{"compound": "NpPd5Al2", "space_group": "I4/mmm", "method": "r2SCAN", "E_f [eV per atom]": -0.86}
{"compound": "MgZnS2", "space_group": "P-4m2", "method": "HSE06", "E_f [eV per atom]": -1.26}
{"compound": "BaAl(BO3)F2", "space_group": "P-62c", "method": "r2SCAN", "E_f [eV per atom]": -3.45}
{"compound": "cubic Na3PSe4", "space_group": "I-43m", "method": "r²SCAN+rVV10", "E_f [eV per atom]": -0.90}
{"compound": "monoclinic BiMgCrO5", "space_group": "P21/c", "method": "r²SCAN+rVV10", "E_f [eV per atom]": -2.06}
{"compound": "tetragonal NFO (NiFe2O4)", "space_group": "P4122", "experimental value": "NiFe2O4 (trevorite, Fd-3m): formation enthalpy -258.1 kcal/mol", "method": "r²SCAN+rVV10", "E_f [eV per atom]": -1.62}
{"compound": "monoclinic Ge2SiAs3", "space_group": "C2/m", "method": "r2SCAN", "E_f [eV per atom]": -0.08}
{"compound": "tetragonal LiZn2AlSe4", "space_group": "I-42m", "method": "r2SCAN", "E_f [eV per atom]": -1.05}